{"formula": "C", "sg": "Fd-3m", "case": "recoil event initiated on the carbon sublattice, single 61.6 eV recoil along [-0.04 -0.73 1] in a 184-atom cell at 0 K, 4-fold C coordination, launched 35° from the vector to a bonded neighbour, initial line of flight passing 0.4 Å from the C atom 2.5 Å ahead", "xc": "r2SCAN molecular dynamics", "number of surviving C vacancies": 1, "final count of defect atoms (interstitials + shifted atoms + antisites)": 2, "like-atom replacement count": 2, "final displacement of the primary knock-on atom [Å]": 2.9}